Computed values

Task: estimate the LAK on r²SCAN geometries result for an O atom (bonded to 2 In and 1 Zn; 2.52 Å from the defect) at interstitial H (charge -1; as a hydroxyl; nearest metals Zn at 2.5 Å, In at 2.7 Å, Zn at 2.7 Å, Ga at 3.0 Å and Zn at 3.2 Å) in low-density a-InGaZnO$_{4}$ (ρ = 5.24 g/cm³) (remark: such values missed their lab check; a learned potential made the glass; metals trap two of the electrons, and in HSE06 such forms are almost never as stable as charge +1; includes a lasting rearrangement of the glass).
Answer: ¹⁷O quadrupolar coupling constant C_Q 4.30 MHz

Q: What does HSE06 on r²SCAN+rVV10 geometries give for 2H-MoS2 (P63/mmc) with Ta on 12.5% of the Mo sites (2.3×10²¹ cm⁻³) (bulk layered crystal, periodic array of neutral dopants, at the undoped r2SCAN+rVV10 lattice, no spin-orbit coupling) (remark: this method missed its lab check)?
A: The optical (conductivity) effective mass of holes in the c direction (undoped host, RBA, same carrier density) is 1.16 m₀ and the optical mass m*$_{opt}$ normal to c (undoped host, rigid bands, same hole concentration) is 0.786 m₀.

Q: What does ωB97M(2)//PBE0-D3(BJ) give for the gas-phase reaction HfEt4 + H2S → HfEt3(SH) + C2H6 (remark: not checked against measurements)?
A: The reaction enthalpy change, ΔH$_{rxn}$ (298 K) is -153.5 kJ/mol.

Task: estimate the RPBE//r²SCAN+rVV10 result for an inhibitor layer of ethanethiol (bound by EtSH → C2H5S* + ½ H2) on bare TiN(100) (1.78 nm² cell) (remark: r2SCAN+rVV10 missed its lab check on layers' densities and losses; its electronic state is in doubt).
Answer: differential adsorption reaction energy per molecule, 3.4 → 3.9 molecules/nm² (negative = exothermic) 0.02 eV, differential adsorption reaction energy per molecule, 3.9 → 4.5 molecules/nm² (negative = exothermic) -0.18 eV and differential adsorption reaction energy per molecule, 5 → 5.6 molecules/nm² (negative = exothermic) 0.61 eV